compound; symmetry; system; theory; remark; result
Ru₂IrCo₂; #160; -; SOGGA11; doubtful: it includes the strain energy of another functional's geometry; heat of formation 0.1 eV atom⁻¹
Ba₂TiMoO₆; #139; Cl_O defect, substitution level 1/18; PBEsol; -; density of states within about 0.4 eV of the Fermi energy 0.371 states/eV per atom